We ran optB88-vdW on a two-dimensional (2D) nanosheet of romarchite (SnO) (2 layers) and found that its ionisation energy is 4.59 eV. Experimentally, SnO (P4/nmm) has an ionisation energy of 4.65 eV (film, p-type, measured in air, photoelectron spectroscopy in air). When trigonal TlAlPAs(11-20) surface (space group P3m1) (10.3 Å film) is calculated with r²SCAN, the ionisation energy is 5.12 eV. We ran PBE on hexagonal Na3Sb(0001) surface (space group P63/mmc) (14.3 Å film) and found that its ionisation energy is 2.84 eV. In experiments on Na3Sb (P63/mmc), the ionisation energy is 3.1 eV (film, effective photoemission threshold of photocathode). When a two-dimensional (2D) nanosheet of rhombohedral Sb2Se2Te (space group R3m) (1 layer) is calculated with PBE (remark: doubtful), the ionisation energy is 5.49 eV. When a sheet of Sb2SSeTe (space group R3m) (1 layer) is calculated with LAK (remark: doubtful), the ionisation energy is 5.56 eV. When a two-dimensional (2D) nanosheet of Bi2As2S3Te3 is calculated with HSE06 (remark: doubtful), the ionisation energy is 6.27 eV. We ran PBE on a (111)-oriented film of Cs2GeCl6 (about 11 Å thick, with Cu for the outermost Cs) and found that its ionisation energy is 6.74 eV. When the (11-20) surface of α-LiGaO2 (space group R-3m) (5.8 Å film) is calculated with PBEsol, the ionisation energy is 6.06 eV.